First-principles data

Crystal & System & Method & Remark & H/D KIE for the forward step at 125 °C & H/D KIE for the forward step at 400 °C & Hydrogen-to-deuterium isotope effect on the backward reaction rate at 125 °C & Hydrogen-to-deuterium isotope effect on the backward reaction rate at 400 °C \\
\hline
V_O near the a-HfO$_2$/a-SiO$_2$ interface, model 2 & 5.3 Å into the amorphous SiO2 from interface 1, total charge 0, reaction: Si-Si + HF → Si-F + H-Si & r2SCAN + harmonic transition-state theory & one path at one site in one model; only H's modes are counted; no tunnelling; not checked against measurements & 3.1 & 2.2 & 2.0 & 1.6 \\
Si dangling-bond defect of the Si_2O≡Si type near the interface of HfSiO$_4$ on Si(001) & 0.7 Å into the Si from interface 1, the upper (001) face of Si against HfSiO4, total charge 0, reaction: Si-H + HF → Si-F + H2 & r2SCAN + harmonic transition-state theory & one path at one site in one model; only H's modes are counted, with one too many at the saddle; no tunnelling; not checked against measurements & 1.4 & 1.0 & 1.0 & 1.0 \\